Calculated properties

r2SCAN+rVV10 gives triclinic C4H4Br2N2 [P-1] a ⟨V_Bader⟩(C) of 8.8 Å3, a ⟨V_Bader⟩(H) of 6.3 Å3, a ⟨V_Bader⟩(N) of 13.6 Å3 and a ⟨V_Bader⟩(Br) of 34.6 Å3.
r2SCAN meta-GGA predicts that rhombohedral Ca2IrCu3 [R-3m] has a ⟨V_Bader⟩(Ca) of 13.0 Å3, a ⟨V_Bader⟩(Ir) of 25.3 Å3 and a ⟨V_Bader⟩(Cu) of 16.4 Å3.
r2SCAN meta-GGA gives monoclinic Ca2PtSi2 [C2/m] a ⟨V_Bader⟩(Ca) of 13.7 Å3, a ⟨V_Bader⟩(Pt) of 30.7 Å3 and a ⟨V_Bader⟩(Si) of 23.1 Å3.
r2SCAN meta-GGA predicts that La2Rh4AlGe3 [P-4m2] has a ⟨V_Bader⟩(La) of 20.8 Å3, a ⟨V_Bader⟩(Rh) of 21.5 Å3, a ⟨V_Bader⟩(Al) of 8.3 Å3 and a ⟨V_Bader⟩(Ge) of 16.6 Å3.
r2SCAN meta-GGA gives cubic FeZn3 [Pm-3m] a ⟨V_Bader⟩(Fe) of 12.8 Å3 and a ⟨V_Bader⟩(Zn) of 13.1 Å3.
r2SCAN+rVV10 predicts that tetragonal Cs2KMg2I7 [I4/mmm] has a ⟨V_Bader⟩(Cs) of 40.9 Å3, a ⟨V_Bader⟩(K) of 25.9 Å3, a ⟨V_Bader⟩(Mg) of 6.5 Å3 and a ⟨V_Bader⟩(I) of 52.6 Å3.
r2SCAN meta-GGA predicts that monoclinic Ba2SrRe2N6 [C2/m] has a ⟨V_Bader⟩(Ba) of 26.1 Å3, a ⟨V_Bader⟩(Sr) of 17.4 Å3, a ⟨V_Bader⟩(Re) of 16.0 Å3 and a ⟨V_Bader⟩(N) of 18.7 Å3.
r2SCAN+rVV10 gives monoclinic ZrTe2I2 [C2/m] a ⟨V_Bader⟩(Zr) of 14.7 Å3, a ⟨V_Bader⟩(Te) of 38.3 Å3 and a ⟨V_Bader⟩(I) of 41.7 Å3.
r2SCAN meta-GGA gives CaPdAu11 [C2/m] a ⟨V_Bader⟩(Ca) of 14.2 Å3, a ⟨V_Bader⟩(Pd) of 15.8 Å3 and a ⟨V_Bader⟩(Au) of 19.7 Å3.
r2SCAN+rVV10 predicts that monoclinic CsTl3Br6 [P21/c] has a ⟨V_Bader⟩(Cs) of 39.5 Å3, a ⟨V_Bader⟩(Tl) of 28.6 Å3 and a ⟨V_Bader⟩(Br) of 38.6 Å3.
r2SCAN+rVV10 gives orthorhombic Ba2Pd2Bi [Immm] a ⟨V_Bader⟩(Ba) of 26.9 Å3, a ⟨V_Bader⟩(Pd) of 26.0 Å3 and a ⟨V_Bader⟩(Bi) of 35.5 Å3.
r2SCAN meta-GGA gives orthorhombic YAgZn10 [Pmmm] a ⟨V_Bader⟩(Y) of 16.5 Å3, a ⟨V_Bader⟩(Ag) of 21.2 Å3 and a ⟨V_Bader⟩(Zn) of 15.6 Å3.